First-principles data

formula  system  functional  remark  result
Nb(CH₃)₃Cl₂ + HCOOH → Nb(HCOO)(CH₃)₃Cl + HCl (gas-phase protonolysis)  -  PW6B95-D3(BJ)//ωB97X-D3(BJ)  the same calculation in ωB97M-V missed its lab check on activation energies; the saddle lies below the separated products  298 K activation enthalpy for the singlet channel measured from the separated-reactant asymptote 7.1 kJ/mol
a-InGaZnO (In:Ga:Zn = 2:1:3)  O atom (neighbours In at 2.09 Å (which has 6 O), In at 2.13 Å (6 O), In at 2.28 Å (6 O), Zn at 2.32 Å (4 O)), defect-free, quenched sample 6, 1 eV broadening, energy scale calibrated to ZnO's measured peak  r²SCAN with half a core hole  not checked against measurements; a learned potential made the glass  cross section at the 1st of 2 maxima in the O K-edge NEXAFS spectrum 1.08 Mb; cross section at the 2nd of 2 maxima in the O K-edge NEXAFS 0.94 Mb